Simulation summary

| Crystal | Space group | Theory | Average volume per atom [Å³/atom] |
|---|---|---|---|
| Al2AsSb | P-4m2 | DFT-PBE | 27.1 |